First-principles data

Formula & Symmetry & System & Method & Remark & Result \\
\hline
NaSn$_{2}$P$_{3}$O$_{12}$ & R$\bar{3}$, no. 148 & mobile holes (h⁺) & r²SCAN+SOC & The holes are so heavy that they may hop rather than move in bands, which the calculation assumes & thermopower S with 1e+18 carriers/cm³ at room temperature 750 μV/K; thermopower S with 1e+19 carriers/cm³ at room temperature 552 μV/K; thermopower S with 1e+20 carriers/cm³ at room temperature 353 μV/K; thermopower S with 1e+21 carriers/cm³ at room temperature 151 μV/K \\
lanthanum oxyorthosilicate & C2/c, no. 15 & conduction electrons & HSE06+SOC & - & thermopower S with 1e+18 carriers/cm³ at room temperature -438 μV/K; thermopower S with 1e+19 carriers/cm³ at room temperature -244 μV/K; thermopower S with 1e+20 carriers/cm³ at room temperature -88 μV/K; thermopower S with 1e+21 carriers/cm³ at room temperature -42 μV/K \\
Ca$_{2}$BaP$_{2}$ & P$\bar{3}$m1, no. 164 & mobile holes (h⁺) & HSE06+SOC & - & thermopower S with 1e+18 carriers/cm³ at room temperature 656 μV/K; thermopower S with 1e+19 carriers/cm³ at room temperature 460 μV/K; thermopower S with 1e+20 carriers/cm³ at room temperature 283 μV/K; thermopower S with 1e+21 carriers/cm³ at room temperature 154 μV/K \\
C₃H₄AgN₃ & Pna2₁ & hole carriers & HSE06+SOC & - & thermopower S with 1e+18 carriers/cm³ at room temperature 722 μV/K; thermopower S with 1e+19 carriers/cm³ at room temperature 524 μV/K; thermopower S with 1e+20 carriers/cm³ at room temperature 325 μV/K; thermopower S with 1e+21 carriers/cm³ at room temperature 123 μV/K \\
SnSr$_{2}$ & Pnma, no. 62 & mobile holes (h⁺) & r²SCAN+SOC & The undoped crystal's own electrons and holes change the coefficient by 10 μV/K or more up to 10¹⁸ per cm³ at 600 K and up to 10¹⁹ at 900 K, and the second set's often at heavier doping and lower temperature too. Those values, of which some even have their sign reversed, hang on the gap, and on giving electrons and holes the same relaxation time. r2SCAN usually makes a gap too narrow. HSE06 gives these bands a gap of 0.57 eV & thermopower S with 1e+18 carriers/cm³ at room temperature 458 μV/K; thermopower S with 1e+19 carriers/cm³ at room temperature 264 μV/K; thermopower S with 1e+20 carriers/cm³ at room temperature 102 μV/K; thermopower S with 1e+21 carriers/cm³ at room temperature 32 μV/K \\
ZnBiO$_{3}$ & R3, no. 146 & conduction electrons & r²SCAN+SOC & The undoped crystal's own electrons and holes change the coefficient by 10 μV/K or more up to 10¹⁸ per cm³ at 600 K and up to 10¹⁹ at 900 K, and the second set's often at heavier doping and lower temperature too. Those values hang on the gap, and on giving electrons and holes the same relaxation time. r2SCAN usually makes a gap too narrow. HSE06 gives these bands a gap of 1.46 eV & thermopower S with 1e+18 carriers/cm³ at room temperature -518 μV/K; thermopower S with 1e+19 carriers/cm³ at room temperature -322 μV/K; thermopower S with 1e+20 carriers/cm³ at room temperature -145 μV/K; thermopower S with 1e+21 carriers/cm³ at room temperature -42 μV/K \\
Hf2Ru3Sb2 & R3m & holes & HSE06+SOC & - & thermopower S with 1e+18 carriers/cm³ at room temperature 450 μV/K; thermopower S with 1e+19 carriers/cm³ at room temperature 258 μV/K; thermopower S with 1e+20 carriers/cm³ at room temperature 105 μV/K; thermopower S with 1e+21 carriers/cm³ at room temperature 30 μV/K \\
CaAlTaO5 & C2/c & holes & HSE06+SOC & - & thermopower S with 1e+18 carriers/cm³ at room temperature 688 μV/K; thermopower S with 1e+19 carriers/cm³ at room temperature 490 μV/K; thermopower S with 1e+20 carriers/cm³ at room temperature 295 μV/K; thermopower S with 1e+21 carriers/cm³ at room temperature 122 μV/K \\
Sb$_{2}$SeS$_{2}$ & R$\bar{3}$m, no. 166 & mobile holes (h⁺) & HSE06+SOC & - & thermopower S with 1e+18 carriers/cm³ at room temperature 579 μV/K; thermopower S with 1e+19 carriers/cm³ at room temperature 385 μV/K; thermopower S with 1e+20 carriers/cm³ at room temperature 208 μV/K; thermopower S with 1e+21 carriers/cm³ at room temperature 71 μV/K \\
tetragonal STO & - & conduction electrons & r²SCAN+SOC & - & thermopower S with 1e+18 carriers/cm³ at room temperature -612 μV/K; thermopower S with 1e+19 carriers/cm³ at room temperature -414 μV/K; thermopower S with 1e+20 carriers/cm³ at room temperature -226 μV/K; thermopower S with 1e+21 carriers/cm³ at room temperature -83 μV/K \\
zinc arsenate & P2$_{1}$/c, no. 14 & conduction electrons & r²SCAN+SOC & - & thermopower S with 1e+18 carriers/cm³ at room temperature -361 μV/K; thermopower S with 1e+19 carriers/cm³ at room temperature -175 μV/K; thermopower S with 1e+20 carriers/cm³ at room temperature -51 μV/K \\
zinc sulphide & P3m1, no. 156 & mobile holes (h⁺) & HSE06+SOC & - & thermopower S with 1e+21 carriers/cm³ at room temperature 62 μV/K \\
rock salt cadmium sulphide & - & conduction electrons & HSE06+SOC & - & thermopower S with 1e+18 carriers/cm³ at room temperature -405 μV/K; thermopower S with 1e+19 carriers/cm³ at room temperature -214 μV/K; thermopower S with 1e+20 carriers/cm³ at room temperature -68 μV/K \\
glaserite-type V$_{2}$ErK$_{3}$O$_{8}$ & P$\bar{3}$m1, no. 164 & conduction electrons & hybrid DFT (HSE06) & - & thermopower S with 1e+18 carriers/cm³ at room temperature -613 μV/K; thermopower S with 1e+19 carriers/cm³ at room temperature -415 μV/K; thermopower S with 1e+20 carriers/cm³ at room temperature -225 μV/K; thermopower S with 1e+21 carriers/cm³ at room temperature -79 μV/K \\
Li(H2SeO3)(HSeO3) & Pc & holes & HSE06+SOC & - & thermopower S with 1e+18 carriers/cm³ at room temperature 646 μV/K; thermopower S with 1e+19 carriers/cm³ at room temperature 449 μV/K; thermopower S with 1e+20 carriers/cm³ at room temperature 259 μV/K; thermopower S with 1e+21 carriers/cm³ at room temperature 107 μV/K \\
AlGaAg$_{2}$S$_{4}$ & I$\bar{4}$, no. 82 & conduction electrons & HSE06+SOC & - & thermopower S with 1e+18 carriers/cm³ at room temperature -301 μV/K; thermopower S with 1e+19 carriers/cm³ at room temperature -126 μV/K; thermopower S with 1e+20 carriers/cm³ at room temperature -33 μV/K \\